First-principles data

SnLa3Sb4S12(100) surface (#1) by r²SCAN+rVV10 => surface energy 0.4 J/m^2
Na2SrGeSb2P6O24(001) surface (#12) by DFT (r2SCAN) => surface energy 1.4 J/m^2
TaHfCN(10-12) surface (#186) by DFT (r2SCAN) => surface energy 2.6 J/m^2
scandium zirconium sulfide Sc4Zr9S24 (#12), (021) surface by DFT (r2SCAN) => surface energy 0.4 J/m^2
intermetallic TaWMoAl(201) surface (#47) by DFT (r2SCAN) => surface energy 2.8 J/m^2
intermetallic HfRe(211) surface (#221) by DFT (PBEsol) => surface energy 3.1 J/m^2
CuSiB6 (Cmce), (130) surface by DFT (r2SCAN) => surface energy 2.2 J/m^2
intermetallic RhAuSn4(102) surface (#123) by DFT (r2SCAN) => surface energy 0.6 J/m^2
titanium fluoride Ti7F27 (#1), (10-1) surface by r²SCAN+U+rVV10 (remark: may be polar) => surface energy 0.2 J/m^2
cesium erbium arsenide Cs3ErAs2 (#206), (332) surface by DFT (r2SCAN) (remark: perhaps lowered by a distortion) => surface energy 0.3 J/m^2
columbite-type Nb2MgO6(311) surface by DFT (r2SCAN) => surface energy 1.1 J/m^2
gallium aluminum selenide GaAlSe3 (#9), (11-2) surface by r²SCAN+rVV10 => surface energy 0.5 J/m^2